formula  case  method  remark  initial-state In 1s binding-energy shift (relative to its element's mean in the defect-free film) [eV]  initial-state In 1s binding-energy shift (relative to the same atom without the defect) [eV]
low-density amorphous structure of InGaZnO4 at 5.24 grams per cubic centimetre  In atom (bonded to 4 O; 2.85 Å from the defect) at interstitial H (charge -1; as a hydroxyl; nearest metals Zn at 2.5 Å, In at 2.7 Å, In at 2.9 Å, Zn at 3.0 Å and In at 3.4 Å)  DFT-r2SCAN  not checked against measurements; a learned potential made the glass; the structure isn't a minimum in HSE06; it may ionize in a larger cell; metals trap two of the electrons, and in HSE06 such forms are almost never as stable as charge +1; without the cell's charged background, about 0.2 eV higher per unit of positive charge; with the core hole its sign may differ  0.10  -0.08